First-principles data

Al(CH3)3* on Cl-precovered Ru(0001), 5.9 Cl nm⁻² (slab cell with a surface area of 1.02 nm²) was studied in rev-vdW-DF2, where its shortest bond from adsorbate Al to surface Ru equals 2.55 Å, its shortest bond from adsorbate C to surface Ru equals 2.29 Å and its longest Al-C bond length within the adsorbate equals 2.13 Å.
Within r2SCAN+rVV10, a C atom (bonded to 2 H, C and P) of intact adsorbed BuPO3H2 on amorphous Al2O3 bearing 7.2 OH groups per square nanometer (0.45 nm⁻² coverage) (remark: one small patch, and a learned potential made the glass; the surface is metastable, as it has a lower form) is found to have a bond length C-H of 1.09 Å, a bond length C-C of 1.54 Å, a bond length C-P of 1.78 Å and a height above the adsorbate-free surface's top heavy atom of 2.2 Å.
Within optB88-vdW//rev-vdW-DF2, Ir(CH2CH)(C2H4)* dissociation into Ir(C2H4)* and CH2CH* on Ir(100) (remark: this method puts whole depositions too far uphill) is found to have a reaction energy (each species adsorbed separately) of -0.14 eV.
Within r2SCAN meta-GGA, Zn on Al's site near the interface of amorphous Al2O3 on amorphous InGaZn4O7 (1.9 Å into the amorphous Al2O3 from interface 2, at a site bonded to 5 O, Fermi level at the VBM of amorphous InGaZn4O7, against hcp Zn and fcc Al) (remark: one site in one model; not checked against measurements) is found to have a formation energy (charge +1) of 5.95 eV.
the reaction SiH3CH3* → SiH2CH3* + H* on Si-terminated tetragonal WSi2(112) precovered with 14.5 Si per nm² (1.24 nm² cell) was studied in RPBE//rev-vdW-DF2 (remark: the surface itself rearranges; the layer rearranges into a lower form than its reference; an adsorbed state may be short-lived; the search may have missed a lower arrangement of the layer), where its activation barrier from the adsorbed reactant equals 0.51 eV.
Within RPBE//r2SCAN+rVV10, the reaction Ni* + F* + HCOOH(g) → Ni(HCOO)* + HF(g) at a top Ni atom (originally bonded to 5 F) on NiF2(110) (1.20 nm² cell) (remark: not checked against measurements) is found to have a reaction energy of the ligand's uptake of -0.21 eV.
Within ωB97M-V//ωB97X-D3(BJ), gaseous Ti(NMe2)3(OSiH3) (name: tris(dimethylamido)(siloxo)titanium) (remark: not checked against measurements) is found to have a vertical ionization energy of 7.95 eV, an adiabatic ionization energy of 7.06 eV, an adiabatic electron affinity of 0.65 eV and an anion vertical detachment energy of 1.37 eV.
Re/Pt(111) (single adatom) (prior to any reaction with the substrate) was studied in r2SCAN+rVV10 (remark: this method missed its lab check; the program warned about an electronic state), where its binding energy against the free atom (positive if bound) equals 5.21 eV.
Within binary-encounter-Bethe (BEB) theory on Hartree-Fock orbitals with an ωB97M-V threshold, gaseous TeMe(NCO) (name: (isocyanato)(methyl)tellurium) (remark: this method missed its lab check) is found to have a peak total electron-impact ionization cross section of 11.6 Å².
lithium in place of an copper atom in amorphous Cu50Ta50 (site average) was studied in RPBE on r2SCAN geometries (remark: not checked against measurements; a learned potential made the glass; only 2 sites gave a value), where its substitution energy (against bulk Li and bulk Cu) equals 0.55 eV.
Within RPBE on rescaled rev-vdW-DF2 geometries, subsurface interstitial B under the Ni/Si-terminated NiSi(010) surface (axes b < a < c, 1.7 B atoms/nm², most stable site up to 2.15 Å deep) (remark: the same calculation in rev-vdW-DF2 missed its lab check on pure metals; a host atom moved far off its site; metastable, as a structure with a displaced host atom lies over 1 eV lower) is found to have an absorption energy (B taken from gaseous BH3 minus 3/2 H2, negative if exothermic) of 0.54 eV and an energy relative to B on the surface of 0.78 eV.
Within r2SCAN meta-GGA, an In atom (bonded to 6 O; to 5 O without the defect; 2.96 Å from the defect) at an O vacancy holding two H (charge +2; as one H on metal and a hydroxyl; the missing O was bonded to 2 In and 2 Zn; nearest metals Zn at 2.2 Å, In at 2.2 Å, Zn at 2.3 Å, In at 2.6 Å and In at 2.9 Å) in amorphous indium zinc oxide with an atomic In:Zn ratio of 2:1 (remark: such values missed their lab check, which had only other elements; a learned potential made the glass; includes a lasting rearrangement of the glass) is found to have a quadrupole coupling C_Q of ¹¹⁵In of 380 MHz and a field-gradient asymmetry η of 0.09.
O vacancy with 2 added F atoms near the amorphous Al2O3/amorphous InGaZnO4 interface (2.5 Å from interface 2 on the amorphous InGaZnO4 side) was studied in HSE06 hybrid DFT (remark: one site in one model; a nearby site is lower; a lower state of another sort isn't counted; a lower structure may be missing; not checked against measurements), where its binding energy (positive if bound) relative to 2 separate atoms of interstitial F 6.3 Å into the amorphous InGaZnO4 (Fermi level at the VBM of amorphous InGaZnO4) equals 2.42 eV and its binding energy (positive if bound) relative to 2 separate atoms of interstitial F 6.3 Å into the amorphous InGaZnO4 (Fermi level at mid-gap of amorphous InGaZnO4) equals 2.42 eV.
the fluorine-on-oxygen substitutional defect in InGaZnO4 (amorphous, 270 K/ps cooling) (originally fourfold-coordinated O site, 1.88 Å to Ga, 2.18 Å to In, 2.22 Å to Ga, 2.30 Å to In, Fermi level at the bottom of the conduction band, ½F2 and ½O2 as references) was studied in DD-PBE0 (remark: a learned potential made the glass; not checked against measurements; one site in one model; may include the glass's own relaxation; includes a lasting rearrangement of the glass), where its formation energy (charge -1) equals -0.89 eV.
the reaction Rh(hfac)(CO)* → Rh(hfac)* + CO* on Rh(100) (hfac: hexafluoroacetylacetonate) was studied in harmonic transition-state theory on r2SCAN+rVV10//rev-vdW-DF2 (remark: the same calculation in rev-vdW-DF2 missed its lab check on barriers; a bond is so stretched that an adsorbate may be little more than its pieces), where its log10 of the backward rate constant in s⁻¹ (300 °C, per site at unit coverages) equals 11.2.
One Kr atom in amorphous ZrSiO4 (at one cell's bottleneck, centred 1.65 Å from the nearest atom of the undisturbed glass, closest contact Kr to O 2.58 Å) was studied in transition-state theory on r2SCAN+rVV10 (remark: not checked against measurements; a learned potential made the glass; bonds of the glass change; what the saddle joins is unconfirmed; uncertain by an order of magnitude or more; a real film may be far more permeable), where its log10 of the permeability in mol/(m s Pa) (that cell's, dilute gas, 25 °C) equals -77.0, its log10 of the permeability in mol/(m s Pa) (that cell's, dilute gas, 200 °C) equals -53.9, its log10 of the permeability in mol/(m s Pa) (that cell's, dilute gas, 400 °C) equals -42.2 and its log10 of the permeability in mol/(m s Pa) (that cell's, dilute gas, 900 °C) equals -30.3.
Within r2SCAN+rVV10//rev-vdW-DF2, Cp ligand loss, Al(N(CH3)2)2(C5H5)(ads) → Al(N(CH3)2)2(ads) + C5H5(ads), on the Al-terminated NiAl(100) surface (remark: the same calculation in rev-vdW-DF2 missed its lab check; an adsorbate's ring lies on the surface, and has nearly left its metal) is found to have an activation barrier from the adsorbed reactant of 1.20 eV.
Within DD-r2SCAN, a vanadium interstitial in alpha-quartz GeO2 (most stable configuration on the diffusion path) (remark: a rival form or path lies close; not checked against measurements) is found to have a relaxation volume (charge +2, Fermi level at the valence band top) of 11.9 Å³ and a relaxation volume (charge +2, Fermi level at the conduction band bottom) of 27.1 Å³.
A sodium substitutional on aluminum in YAG (Y3Al5O12) (Ia-3d) (site 16a, first coordination shell 6 × O, average site–O distance 1.92 Å) was studied in DD-RSH-CAM (remark: a lower state may be missing; a further charge may be stable), where its lowest stable charge equals -2 e.
Within r2SCAN+rVV10, the etch step H2O2(g) → H2O (near the surface, with no covalent bond to it) + O (on a further C and a further H), with the surface's C-H parted (the first reaction of H2O2 near the C-C back bond of (*C)2(*CH)CH) on hydrogen-terminated diamond(100) (2×1), a single H on every dimer atom (1.01 nm² slab cell) (remark: its electronic state is in doubt) is found to have a Bader charge of the reacting C atom at the transition state of 0.01 e.
Within r2SCAN on r2SCAN+rVV10 geometries, an isolated slab with 5 metal-atom layers built from bulk P42/nmc ZrO2 in the (101) orientation (indices based on a 3.6 × 3.6 × 5.2 Å unit cell, F substituted for 4 O per 45 Å² on each face, 2 F per O removed) (remark: not checked against measurements; it may have no barrier to the lower form; only metastable) is found to have a magnitude of the difference between its faces' vacuum levels of 0.02 eV.
An In atom (bonded to 6 O; 3.51 Å from the defect) at an O vacancy holding one H (charge -1; as H on metal; the missing O was bonded to 1 In and 3 Zn; nearest metals Zn at 1.7 Å, Zn at 1.9 Å, In at 2.0 Å, Zn at 2.1 Å and Zn at 3.3 Å) in amorphous In-Ga-Zn oxide (In:Ga:Zn = 3:1:2) was studied in r2SCAN meta-GGA (remark: not checked against measurements; a learned potential made the glass; it may ionize in a larger cell; metals trap two of the electrons, and in HSE06 such forms are almost never as stable as charge +1; without the cell's charged background, about 0.2 eV higher per unit of positive charge; with the core hole its sign may differ), where its initial-state In 1s binding-energy shift (relative to its element's mean in the defect-free film) equals -0.34 eV and its initial-state In 1s binding-energy shift (relative to the same atom without the defect) equals -0.04 eV.
the reaction Mo(CH2CHCH2)Cp(CO)2* → Mo(CH2CHCH2)Cp(CO)* + CO* on Mo(110) precovered with 9.1 NH per nm² (slab cell with a surface area of 1.75 nm²) was studied in RPBE//rev-vdW-DF2 (remark: the layer has a lower arrangement that the search missed; the reactant is unbound in this method, so this means little), where its activation barrier from the adsorbed reactant equals 0.97 eV.
a normal near-interface Si-Si bond with Cl introduced at the site in model 3 of the SiO2/Si(001) stack (1.6 Å from interface 1 on the Si side) was studied in HSE06 hybrid DFT (remark: one site in one model; the passivant doesn't stay bonded at the defect; the defect moves or rebonds away from this site), where its net spin moment (charge state +1) equals 0.00 μB, its length of the Cl atom's shortest bond, to Si (charge state +1) equals 2.086 Å and its intrinsic atomic orbital (IAO) charge of the Cl atom (charge state +1) equals -0.15 e.
An O atom (in C9H21O3Ti; bonded to C and Ti, and to Hf of the surface; one of 2 alike) of the adsorbed product of the step Ti(OiPr)4 → Ti(OiPr)3* + OiPr* on bare m-HfO2(-111) surface (0.76 nm⁻² coverage) was studied in PBEsol ΔSCF on r2SCAN+rVV10 geometries (remark: its lab check passed, but had no case like this; the product may have lower forms), where its core-level O 1s binding energy (from the vacuum level of the adsorbate-free surface, calibrated to one measured line) equals 537.00 eV and its core-level O 1s binding-energy shift (relative to the substrate's own line) equals 1.34 eV.
Within r2SCAN meta-GGA, near-interface Nb_Hf in an a-HfO2/a-SiO2 stack (a-HfO2 side, 0.2 Å from interface 2, site with 7 O nearest neighbors) (remark: one site in one model; shallow levels aren't counted; includes a wider rearrangement of the stack) is found to have a stable charge with the Fermi level at the VBM of amorphous HfO2 of 1 e and a stable charge with the Fermi level at the CBM of amorphous HfO2 of -3 e.
Within G0W0@ωB97X-D3(BJ)//ωB97X-D3(BJ), gaseous c-C3H6 (name: cyclopropane) (remark: not checked against measurements) is found to have a binding energy of occupied level 5 (counted from the highest, with levels of like energy grouped) of 20.1 eV and a binding energy of occupied level 6 (counted from the highest, with levels of like energy grouped) of 26.9 eV.
Within LC-ωPBE-D3(BJ)/SMD//B3LYP-D4 with no outer waters, the aqueous equilibrium [Ce(H2O)8]³⁺ + C4H2O4²⁻ ⇌ [Ce(C4H2O4)(H2O)8]⁺ (ligand, in any protonation state: maleate) (remark: the same calculation in ωB97M-V/SMD missed its lab check; the method's mean absolute error on like measurements is 10.4 log units) is found to have a log10 of the binding constant at 25 °C of 9.6.
Within r2SCAN meta-GGA, an O atom (bonded to 3 Ga; 3.30 Å from the defect) at interstitial H (charge -1; as H on metal; nearest metals Ga at 1.6 Å, Zn at 2.4 Å, Ga at 2.8 Å, Zn at 2.9 Å and Ga at 3.0 Å) in amorphous In-Ga-Zn-O (In:Ga:Zn = 1:4:1) (remark: not checked against measurements; a learned potential made the glass; usually not the lowest form at this charge; without the cell's charged background, about 0.2 eV higher per unit of positive charge; with the core hole its sign may differ) is found to have an initial-state O 1s binding-energy shift (relative to its element's mean in the defect-free film) of 0.49 eV and an initial-state O 1s binding-energy shift (relative to the same atom without the defect) of -0.40 eV.
Within LAK with a full core hole on r2SCAN geometries, an O atom (neighbours Ga at 1.83 Å (which has 4 O), Ga at 1.85 Å (5 O), Ga at 1.89 Å (5 O)) in amorphous Ga2O3 (defect-free, quenched sample 7, 1 eV broadening, energy scale calibrated to ZnO's measured peak) (remark: not checked against measurements; a learned potential made the glass) is found to have a peak cross-section of the O K-edge absorption (1st of 3 peaks) of 0.96 Mb, a peak cross-section of the O K-edge absorption (2nd of 3 peaks) of 0.88 Mb and a peak cross-section of the O K-edge absorption (3rd of 3 peaks) of 0.52 Mb.
A sodium substitutional on scandium in C-type Sc2O3 (site 8a, first coordination shell 6 × O, average site–O distance 2.12 Å) was studied in HSE06 hybrid DFT (remark: a charge may not be stable; the carriers may be the host's own; the host's gap may be too narrow), where its transition level above valence band (+2/+1) equals 0.59 eV, its transition level below conduction band (+2/+1) equals 5.12 eV, its transition level above valence band (+1/0) equals 0.61 eV and its transition level below conduction band (+1/0) equals 5.10 eV.
Within HSE06 hybrid DFT, Al on Sn's site next to Zn on Sn's site in rutile SnO2 (P42/mnm) (charge -2, spin 1/2, about Cs symmetry, nucleus: Al with 6 O at 1.88 to 2.01 Å, part of the defect, 2.01 Å from the atom with the most spin) (remark: the isotropic part lacks core polarization) is found to have an isotropic ²⁷Al hyperfine coupling a of -17.0 MHz and an axial ²⁷Al hyperfine coupling b (A∥ = a + 2b) of 1.06 MHz.